compound	case	theory	remark	log10 k_fwd (k_fwd in s⁻¹, adsorbed reactant) at 250 °C
OH-terminated amorphous SiO2 (4.1 OH nm⁻²)	reaction [C2H3O2]* + HfCp(OMe)3 → OMe* + [C2H3O2]Hf(C5H5)(OMe)2 (HfCp(OMe)3 = (cyclopentadienyl)trimethoxohafnium) at a full inhibitor layer of acetic acid (bound by AcOH + OH* → C2H3O2* + H2O; 3.4 per nm²), cell footprint 1.45 nm², gas pressure set to 10 Pa	transition-state theory on rev-vdW-DF2//r²SCAN+rVV10	not checked against measurements; one patch of a glass that a learned potential made; the slab has a lower form; with estimated vibrations	5.8